r2SCAN+SOC predicts that electrons in Ca6Ge2O (space group Fm-3m) (remark: The undoped crystal's own electrons and holes change the coefficient by 10 μV/K or more up to 10¹⁸ per cm³ at 600 K and up to 10¹⁹ at 900 K, and the second set's often at heavier doping and lower temperature too. Those values hang on the gap, and on giving electrons and holes the same relaxation time. r2SCAN usually makes a gap too narrow. HSE06 gives these bands a gap of 0.79 eV) has a maximum PF/τ at 300 K of 4.9 ×10¹⁰ W/(m K² s), a maximum PF/τ at 600 K of 15 ×10¹⁰ W/(m K² s) and a maximum PF/τ at 900 K of 36 ×10¹⁰ W/(m K² s). HSE06+SOC gives conduction-band electrons in beta-yttrium sulfide fluoride a maximum PF/τ at 300 K of 13 ×10¹⁰ W/(m K² s), a maximum PF/τ at 600 K of 35 ×10¹⁰ W/(m K² s) and a maximum PF/τ at 900 K of 61 ×10¹⁰ W/(m K² s). HSE06+SOC gives hole-type charge carriers in NASICON-type silver titanium phosphate a Seebeck coefficient at 300 K and a carrier concentration of 1e+18 cm⁻³ of 667 μV K⁻¹, a Seebeck coefficient at 300 K and a carrier concentration of 1e+19 cm⁻³ of 470 μV K⁻¹, a Seebeck coefficient at 300 K and a carrier concentration of 1e+20 cm⁻³ of 281 μV K⁻¹ and a Seebeck coefficient at 300 K and a carrier concentration of 1e+21 cm⁻³ of 131 μV K⁻¹. r2SCAN and r2SCAN+rVV10 gives Sn₃GeSe₄ (space group Pm) (remark: signs depend on the cell's orientation) an electro-optic tensor element r42 of -0.62 pm/V, an electro-optic tensor element r53 of -0.42 pm/V, an electro-optic tensor element r13 of -0.35 pm/V and an electro-optic tensor element r21 of -0.25 pm/V.